Computed values

* the reaction Sc(C2H4)Cp2* → ScCp2* + C2H4* on Al/Sc-terminated Al3Sc(111): harmonic transition-state theory on r2SCAN+rVV10//rev-vdW-DF2 (remark: the same calculation in rev-vdW-DF2 missed its lab check on barriers; an earlier saddle may be higher; no saddle was found on the path) log10 of the forward rate coefficient in s⁻¹ at 200 °C 11.3, log10 of the forward rate coefficient in s⁻¹ at 300 °C 11.7, log10 of the forward rate coefficient in s⁻¹ at 400 °C 11.9, 300 °C reverse rate constant per site at unit coverages, log10(k/s⁻¹) 8.1
* amorphous In-Zn oxide (In:Zn = 5:1), O atom (bonded to 4 In at 2.07 to 2.20 Å), defect-free, quenched sample 1: r2SCAN (remark: such values missed their lab check; a learned potential made the glass) ¹⁷O quadrupolar coupling constant C_Q -2.94 MHz, EFG tensor asymmetry 0.62
* gas-phase dissociation Ru(CO)3(thf)⁺ → Ru(CO)2(thf)⁺ + CO, thf: tetrahydrofuran: ωB97M-V//ωB97X-D3(BJ) (remark: not checked against measurements; far from the other functionals) energy change on dissociation at 0 K 1.38 eV
* silver (Fm-3m, No. 225), substitutional In-Zn pair (both on Ag sites), supercell of 108 sites, pair distance 5.03 Å, ideal sites 5.03 Å apart, 2 shared host neighbours: PBEsol on rescaled r2SCAN geometries (remark: the same calculation in r2SCAN missed its lab check on indium's pairs in Cu and Ag) Eb (positive if bound) -0.003 eV